DFT results

compound; system; theory; remark; ΔE of dissociation at 0 K [eV]
gas-phase dissociation Si(O)HMe⁺ → Si(O)H⁺ (rearranged) + CH3; -; ωB97M-V//ωB97X-D3(BJ); "not checked against measurements; the ion is at best metastable"; -0.24
the gas-phase dissociation CF3CHFCF3⁻ (much stretched) → CF3CHFCF2 + F⁻; parent molecule: 1,1,1,2,3,3,3-heptafluoropropane; ωB97M-V//ωB97X-D3(BJ); not checked against measurements; 2.13
gas-phase dissociation MoMeF2⁺ → MoMeF⁺ + F; -; ωB97M-V//ωB97X-D3(BJ); not checked against measurements; 4.91
the gas-phase dissociation HSO2⁺ (rearranged) → S(O)H⁺ + O; -; ωB97M-V//ωB97X-D3(BJ); not checked against measurements; 5.93
reaction SiOBr₂⁺(g) → SiBr₂(g) + O⁺(g); -; ωB97M-V//ωB97X-D3(BJ); not checked against measurements; 8.82
the gas-phase dissociation SiHClBr2⁻ → SiHClBr⁻ + Br; -; ωB97M-V//ωB97X-D3(BJ); not checked against measurements; 2.20
the gas-phase dissociation HfFCl⁺ → HfF⁺ + Cl; -; ωB97M-V//ωB97X-D3(BJ); "not checked against measurements; spin-contaminated"; 4.51
the gas-phase dissociation IrH2F2⁻ → IrHF2 + H⁻; -; ωB97M-V//ωB97X-D3(BJ); not checked against measurements; 4.13
gas-phase dissociation SiH2(tBu)⁺ → SiH(tBu) + H⁺; -; ωB97M-V//ωB97X-D3(BJ); not checked against measurements; 9.47
Ti(OH)⁻(g) → Ti⁻(g) + OH(g); -; ωB97M-V//ωB97X-D3(BJ); not checked against measurements; 5.11
CHI₂⁻ + F dissociation channel of isolated CHFI₂⁻; -; ωB97M-V//ωB97X-D3(BJ); not checked against measurements; 3.79
the gas-phase dissociation CH2C≡CH⁻ → CHCCH⁻ + H; parent molecule: propargyl radical; ωB97M-V//ωB97X-D3(BJ); not checked against measurements; 3.97